1. SrCaAuZn3 (space group Cm, no. 8): DFT-r2SCAN (remark: doubtful: the cell and its end members may not have kept one structure) energy of mixing from Ca2AuZn3 and Sr2AuZn3 in the Cm structure 16.16 meV/atom
2. Sr3CaAu2Zn6 (space group Pm, no. 6): DFT (LDA) (remark: doubtful: it includes the strain energy of another functional's geometry) energy of mixing from Ca2AuZn3 and Sr2AuZn3 in the Cm structure -9.720 meV/atom
3. SrCa3Au2Zn6 (space group Pm): DFT (LDA) (remark: doubtful: it includes the strain energy of another functional's geometry) energy of mixing from Ca2AuZn3 and Sr2AuZn3 in the Cm structure 0.123 meV/atom